formula & system & theory & remark & result \\
\hline
freestanding (100)-oriented tetragonal HfO$_{2}$ (P42/nmc) thin film with a thickness of 8 cation layers & Miller indices refer to a 3.6 × 3.6 × 5.2 Å cell, 3 O per 37 Å² cell on each surface replaced by 2 F each & r²SCAN+rVV10 & not checked against measurements; it may have no barrier to the lower form; only metastable & E$_{surf}$ (mean of both faces, relative to the crystal and free HF and H2O at 0 K) -0.8 J m-2; formation energy relative to bulk monoclinic P21/c and gas-phase HF and H$_{2}$O at 0 K -92.9 meV per cation; energy relative to the most stable structure found for this film 91 meV per cation; abs(E$_{vac}$(top face) − E$_{vac}$(bottom face)) 0.18 eV \\
a free-standing (110) film of 8 cation layers cut from monoclinic (P21/c) ZrO2 & with 3 HF taken up on each face per 39 Å² cell & r²SCAN on r²SCAN+rVV10 geometries & not checked against measurements & E$_{surf}$ (mean of both faces, relative to the crystal and free HF at 0 K) -1.0 J m-2; relative energy ΔE taking the bulk m-phase (P21/c) and isolated HF at 0 K as zero -291.1 meV per cation; energy of adsorption on the initially bare film, per HF (negative when energetically favoured) -1.972 eV \\
a free-standing (111) film of 10 cation layers cut from monoclinic (P21/c) Hf0.5Zr0.5O2 & Hf and Zr in alternate planes, bare & LDA on r²SCAN+rVV10 geometries & not checked against measurements & E$_{surf}$ (mean of both faces) 1.6 J m-2; relative energy with the bulk monoclinic (P21/c) phase set to zero 241.4 meV per cation; abs(E$_{vac}$(top face) − E$_{vac}$(bottom face)) 0.05 eV \\